First-principles data

Task: estimate the r2SCAN+rVV10 result for PuNpTl2S4 (P2/m).
Answer: maximum sphere-projected spin moment 4.76 μB

Q: What does r2SCAN give for Sc3Cu4Ge2Si2 (Immm)?
A: The calculated band-gap energy is 0.0 eV.